evGW@r2SCAN gives orthorhombic B3N2P (No. 21) a computed band-gap energy of 2.82 eV.
Experimentally, SiC (F-43m) has a band gap of 2.42 eV (cubic). LDA predicts that 3C-silicon carbide has a computed band-gap energy of 1.30 eV.
HSE06 predicts that Ba5Au2O8 (I4/mmm) has a computed band-gap energy of 2.87 eV.
HSE12s predicts that tetragonal InPtRhSc (No. 119) has a computed band-gap energy of 0.00 eV.
PBE0-1/3 predicts that monoclinic Rb2TeO2F4 (No. 12) has a computed band-gap energy of 6.83 eV.
PBEsol gives CsAlS2 (C2/c) (+0.8% uniaxial strain along [010]) a computed band-gap energy of 3.44 eV.
r2SCAN+SOC gives monoclinic ordered ZnS0.25Se0.25Te0.5 (No. 8) (uniaxial strain ε = +3% along [010]) a computed band-gap energy of 0.60 eV.
MS1 gives Ir3Ge (I4/mcm) a computed band-gap energy of 0.00 eV.
HSE06 predicts that monoclinic ScAgMgTe3 (No. 8) has a computed band-gap energy of 2.24 eV.
HSE06 predicts that cubic InLu3S (No. 221) has a computed band-gap energy of 0.00 eV.
HISS predicts that monoclinic NiRhHgMg3 (No. 5) has a computed band-gap energy of 0.00 eV.
WC predicts that tetragonal Mg2Ba2P2O (No. 139) has a computed band-gap energy of 0.34 eV.
HSE06 predicts that orthorhombic Al2Ga2N3P (No. 35) has a computed band-gap energy of 0.88 eV.
Experimentally, unstrained AuTa3 (A15, Pm-3n) has a band gap of 0 eV (a metal, no gap). HSE12s gives A15 AuTa3 (No. 223) (ε = +1% along [001], all other strain components zero) a computed band-gap energy of 0.00 eV.
DD-RSH-CAM gives Cd3ZnS2Se2 (P3m1) a computed band-gap energy of 2.29 eV.
r2SCAN predicts that tetragonal calcium diazenide (No. 139) has a computed band-gap energy of 0.00 eV.